Simulation summary

| Compound | Case | Theory | Remark | C–H distance between the reacting atoms in the transition state [Å] | H–Ru distance between the reacting atoms in the transition state [Å] | C–Ru distance between the reacting atoms in the transition state [Å] |
|---|---|---|---|---|---|---|
| Ru (0001), bare | reaction Ru(EtCp)2 → C14H17Ru* + H* (by C-H scission; Ru(EtCp)2 = bis(ethylcyclopentadienyl)ruthenium) at a full inhibitor layer of benzaldehyde (bound by benzaldehyde → C7H5O* + ½ H2; 2.5 per nm²), cell footprint 1.57 nm² | r²SCAN+rVV10 | the inhibitors move aside, over an unknown barrier | 1.69 | 1.67 | 2.21 |